DFT results

Within DFT-r2SCAN, Gd2CI (P63/mmc, #194) is found to have a ΔEf of -0.90 eV atom⁻¹.

Within DFT-r2SCAN, SrMgAg4Al2 (R-3m, #166) is found to have a spectral width of the hyperbolic regime of 0.00 eV and an avg. Im ε_inter for λ from 800 to 2500 nm of 29.